optB86b-vdW predicts that CdY₂Ag [P4/mmm] (-1.2% biaxial strain in the (001) plane) has a DOS near E_F (about ±0.2 eV) of 1.008 states/eV per atom, an average Fermi velocity of 2.814 10⁵ m/s, an E(ε) − E(0) of 1.706 meV/atom and a direction-averaged in-plane stress σ_ip (positive for tension) of -0.556 GPa.
HSE gives MgYPt₂ [Fm3̄m] a DOS near E_F (about ±0.2 eV) of 0.424 states/eV per atom and an average Fermi velocity of 9.114 10⁵ m/s.
WC gives VB₂ [R3̄m] (-0.8% uniaxial strain along [0001]) a DOS near E_F (about ±0.2 eV) of 0.195 states/eV per atom.
HSE12s gives Cr₂Pd [P4/nmm] (at 2 GPa) a DOS near E_F (about ±0.2 eV) of 0.516 states/eV per atom.
GGA-PBEsol predicts that fluorite-type NiSi₂ (+2.25% biaxial strain in the (110) plane, other dimensions held) has a DOS near E_F (about ±0.2 eV) of 0.311 states/eV per atom, an average Fermi velocity of 6.751 10⁵ m/s, an E(ε) − E(0) of 13.54 meV/atom and a direction-averaged in-plane stress σ_ip (positive for tension) of 7.091 GPa.
GGA-PBEsol predicts that W4Ru [I4/mmm] has a DOS near E_F (about ±0.2 eV) of 1.126 states/eV per atom, a shear modulus (VRH average) of 95.99 GPa, a polycrystalline Young's modulus (Hill) of 261.5 GPa, a second-order elastic constant C11 of 389.5 GPa, a second-order elastic constant C12 of 300.5 GPa and a second-order elastic constant C13 of 262.4 GPa.
r²SCAN predicts that HfCuNiAl [F4̄3m] has a DOS near E_F (about ±0.2 eV) of 0.408 states/eV per atom, an average Fermi velocity of 4.327 10⁵ m/s, a free-carrier plasma energy averaged over all directions of 3.887 eV and a mean ρ_0 × λ over crystal directions of 15.49 10⁻¹⁶ Ω m².
r²SCAN gives Nb₃Zn₂In [P4/mmm] (on the lattice of Hf3Zn2In) a DOS near E_F (about ±0.2 eV) of 0.514 states/eV per atom.
HSE12+SOC gives HfPt₇ [Fm3̄m] a DOS near E_F (about ±0.2 eV) of 0.613 states/eV per atom.
r2SCAN+SOC gives Ta₃W₅ [Im3̄m] a DOS near E_F (about ±0.2 eV) of 0.458 states/eV per atom.
HSE gives BaIrNiAs₂ [I4̄m2] a DOS near E_F (about ±0.2 eV) of 0.553 states/eV per atom.
DFT-LDA predicts that B19 TiPd (+2.4% biaxial strain in the (100) plane) has a DOS near E_F (about ±0.2 eV) of 1.204 states/eV per atom, an average Fermi velocity of 2.781 10⁵ m/s, an E(ε) − E(0) of 12.66 meV/atom and a direction-averaged in-plane stress σ_ip (positive for tension) of 5.649 GPa.
vdW-DF3-opt2 gives VW₃ [P4/mmm] a DOS near E_F (about ±0.2 eV) of 0.404 states/eV per atom and an average Fermi velocity of 7.136 10⁵ m/s.
HSE predicts that La₃RhAl₃Sn₂ [P6̄2m] has a DOS near E_F (about ±0.2 eV) of 0.242 states/eV per atom.
rSCAN gives TaB [Cmcm] (+0.8% biaxial strain in the (001) plane) a DOS near E_F (about ±0.2 eV) of 0.211 states/eV per atom and an average Fermi velocity of 6.592 10⁵ m/s.
r2SCAN+rVV10 gives Sc2Ni2Zn [Immm] a DOS near E_F (about ±0.2 eV) of 0.597 states/eV per atom.